DFT results

compound; space group; case; method; vacuum work function [eV]
ZrMoN; P4/nmm; (100) surface, 8.0 Å film; DFT-r2SCAN; 3.3
(100)-oriented AsCuPdSbSr surface; P4/nmm; film thickness 9.0 Å; DFT-PBEsol; 4.1